Simulation summary

Calculations on chlorine incorporated in place of oxygen in a low-density amorphous InGaZnO4 network (mass density 5.53 g/cm³) with HISS (remark: a learned potential made the glass; not checked against measurements; a lower hop is often missed; one hop doesn't show how mobile it is; the sites that gave a value needn't be typical) yield a standard deviation over sites of the lowest single-hop barrier (charge +1, Cl moves to another place) of 0.54 eV.

Calculations on O at an interstitial site in amorphous Ga-Zn oxide (Ga:Zn = 1:1 at. ratio) with HSE06 (relaxed in HSE06) (remark: a learned potential made the glass; not checked against measurements; it may sooner change its charge at most sites; a lower hop is often missed) yield a standard deviation over sites of the lowest single-hop barrier (charge 0, the O-O bond passes to another pair of O) of 0.18 eV.